Computed values

La$_2$O$_7$Ti$_2$ (space group Cmc2$_1$) was studied in r2SCAN, where its hole effective mass along a equals 1.7 m₀ and its c-axis hole effective mass equals 15 m₀.
Within r2SCAN+rVV10, AuCl$_6$Sb (space group P-1) is found to have a hole mass m$_h$ at 7 degrees from [1−10] of 0.73 m₀, a hole mass m$_h$ at 14 degrees from [11−1] of 3.9 m₀ and a hole effective mass m$_h$* at 7° from [001] of 7.2 m₀.
KAgCO3 (space group Pcca) was studied in r2SCAN, where its c-axis hole effective mass equals 3.1 m₀, its hole eff. mass (b direction) equals 4.2 m₀ and its hole effective mass along a equals 7.9 m₀.
NaPdCl4 (space group P21/c) was studied in r2SCAN+rVV10, where its hole eff. mass (b direction) equals 10 m₀ and its hole effective mass m$_h$* at 7° from [001] equals 16 m₀.
Within r2SCAN, LaP3O9 (space group C2221) is found to have a hole eff. mass (b direction) of 2.0 m₀ and a hole effective mass along a of 3.0 m₀.
As$_2$CoRhZr$_2$ (space group Pm) was studied in r2SCAN, where its hole eff. mass (b direction) equals 0.55 m₀, its hole effective mass at 4 degrees from the crystallographic a direction equals 0.69 m₀ and its m* of holes at 4° from the normal to (001) equals 4.3 m₀.
Within r2SCAN+rVV10, C$_{30}$H$_{30}$N$_2$O$_{16}$Y$_2$ (space group P-1) is found to have a hole mass m$_h$ at 11 degrees from [01−1] of 7.2 m₀ and a m$_h$* (17° from b) of 30 m₀.
Within r2SCAN+rVV10, RbSb$_3$Se$_5$ (space group P2$_1$/c) is found to have a hole effective mass at 11 degrees from the crystallographic a direction of 0.68 m₀, a hole eff. mass (b direction) of 1.6 m₀ and a m* of holes at 11° from the normal to (001) of 2.4 m₀.
Within r2SCAN, Na$_2$Nb$_2$SSe$_3$ (space group P3m1) is found to have a hole effective mass in the ab plane of 0.83 m₀ and a c-axis hole effective mass of 0.57 m₀.
C$_{12}$H$_{10}$Br$_4$Hg$_2$N$_4$ (space group P-1) was studied in r2SCAN+rVV10, where its hole mass m$_h$ at 4 degrees from [1−10] equals 2.0 m₀, its hole mass m$_h$ at 26 degrees from [11−1] equals 5.3 m₀ and its hole mass m$_h$ at 27 degrees from [111] equals 16 m₀.
Cs2PtSe2 (space group Immm) was studied in r2SCAN+rVV10, where its hole eff. mass (b direction) equals 0.92 m₀, its hole effective mass along a equals 0.92 m₀ and its c-axis hole effective mass equals 1.7 m₀.
K2LiHoCl6 (space group P21/c) was studied in r2SCAN+rVV10, where its m* of holes at 9° from the normal to (001) equals 5.0 m₀, its hole effective mass at 9 degrees from the crystallographic a direction equals 6.6 m₀ and its hole eff. mass (b direction) equals 7.0 m₀.